GaCo5Mn4 (space group P4/mmm, tetragonal) by r2SCAN+rVV10 → DOS within ~0.4 eV of EF 0.742 states/eV per atom, spin polarization near the Fermi level 49.13 %, highest spin moment of any atom 3.117 Bohr magnetons
La2PtNi3As4 (space group C222) by DFT-PBEsol → DOS within ~0.4 eV of EF 0.490 states/eV per atom
B3Si (space group Imma), Ni substituting for Si (site 1 of 2), 1 in 8 by hybrid DFT (HSE06) → substitutional energy 1.98 eV
Co2LaAsN (space group Cmcm, orthorhombic), (100) surface, 5.6 Å thick film by HSEsol (remark: doubtful: this k-mesh is coarse for a metal) → vacuum work function 3.84 eV